Computed values

Formula, Symmetry, Case, Theory, Result
rubidium hexafluorotantalate (RbTaF6), "R-3, no. 148", -, HSE06 hybrid DFT, calculated smallest direct gap 8.67 eV
Zn2CsAsH2, "P-3m1, no. 164", -, r²SCAN+rVV10 with independent particles and r²SCAN+rVV10's gap, high-frequency dielectric constant ε∞ in the independent-particle approximation 7.69; spread of the absorption onset energy E_onset between polarisations 0.42 eV
CdPbI4, "P2/m, no. 10", -, r2SCAN meta-GGA, average in-plane electron effective mass (r2SCAN) 0.55 mₑ
TlCuSe, P4/nmm, -, DFT (PBE), mean atomic volume 24.2 Å³ per atom
Sn2Cu2YLu, "P3m1, no. 156", -, "phonons alone in PBEsol, at 300 K", electron mean free path at 300 K 28.5 nm
Rb3BrF2, "P-3m1, no. 164", -, r2SCAN meta-GGA, formation energy -2.53 eV/atom
Li4TcO5, I4/m, -, HSE06 hybrid DFT, mean atomic volume 8.6 Å³ per atom
NaDyPb2, P4/mmm, -, "PBEsol, harmonic", "lowest non-acoustic phonon frequency at Γ using the PBEsol functional (negative values denote imaginary modes) 45 cm^-1; highest zone-centre vibrational frequency in PBEsol neglecting LO–TO splitting 143 cm^-1; min ωph(q) over cell-doubling q (PBEsol, < 0 if imaginary) 15 cm^-1; most negative imaginary-mode wavenumber calculated with the PBEsol functional (0 if none) 0 cm^-1; ω_max (PBEsol phonons) 162 cm^-1; ⟨ωph⟩ from PBEsol 81 cm^-1"
IrNiH6, "P-1, no. 2", -, r2SCAN meta-GGA, formation energy 0.16 eV/atom
K2GeBr6, "I4/m, no. 87", -, r²SCAN+rVV10, calculated band-gap energy 1.28 eV
SnRb2As2, "Ibam, no. 72", element: As, DFT (PBE), main component Vzz of the arsenic EFG tensor -21.04 10²¹ V/m²; EFG asymmetry parameter η at As 0.61; ⁷⁵As quadrupole coupling constant 158.22 MHz; ⁷⁵As nuclear quadrupole resonance (NQR) frequency 83.89 MHz
CH2N2, "Fdd2, no. 43", -, DFT (PBEsol), calculated band-gap energy 5.15 eV
sodium lanthanum oxide (NaLaO2), "R-3m, no. 166", -, r2SCAN meta-GGA, optical permittivity ε_opt 3.60
Cu3Na3P2, "P-3m1, no. 164", -, r²SCAN+rVV10, net magnetization 0.00 μ_B/atom
NbNaTeS, "R3m, no. 160", -, r2SCAN meta-GGA, ρ 5.35 g/cm³; energy of cohesion 4.24 eV/atom
Tc4LaCaSi4, "P4/nmm, no. 129", -, r2SCAN meta-GGA, formation energy -0.55 eV/atom
RbCaBr3, Pm-3m, -, r²SCAN+rVV10, mean atomic volume 35.7 Å³ per atom
tetragonal lead titanate, -, -, HSE06 hybrid DFT, calculated band-gap energy 2.93 eV
Be2Tc, "P-62m, no. 189", -, r2SCAN meta-GGA, mean atomic volume 10.9 Å³ per atom
Nb3ZnAgO9, "Cc, no. 9", -, "at 0 K, r²SCAN", largest component of the clamped Pockels tensor 40.63 pm/V; n³r^S in the optimum orientation 503.6 pm/V; highest ratio of constant-strain n³r to relative permittivity along the field 8.31 pm/V
NaCa3Cu2O6, Cm, -, r²SCAN+rVV10, mean atomic volume 12.1 Å³ per atom
Bi2Zn3Au4, "I4/mmm, no. 139", -, r²SCAN+rVV10, formation energy -0.09 eV/atom
KNaCa2(CO3)2F2, P-3m1, -, HSE06 hybrid DFT, formation energy -2.38 eV/atom
SnTl2F6, "P-3m1, no. 164", -, HSE06 hybrid DFT, calculated band-gap energy 5.49 eV